one scandium atom incorporated on the cobalt sublattice of CoSi at 0.9 Å below the Co/Si-terminated (100) face, Sc shifts off the site during geometry optimization
functional: r2SCAN+rVV10 on rescaled rev-vdW-DF2 geometries
remark: the same calculation in rev-vdW-DF2 missed its lab check on pure metals; the slab may have a lower magnetic state
impurity segregation energy, E(this site) − E(same site type 4.3 Å deep): -2.81 eV